Simulation summary

Crystal; System; Functional; Remark; Energy relative to the bulk hexagonal (P-3m1) phase and free H2O at 0 K [meV per cation]
free-standing (01-11) film of 6 cation layers cut from hexagonal (P-3m1) La2O3; Miller indices referred to a 3.9 × 3.9 × 6.1 Å cell, 2×1 surface cell, 5 H₂O adsorbed per 55 Å² cell on each surface; r2SCAN+rVV10; not checked against measurements; -227.1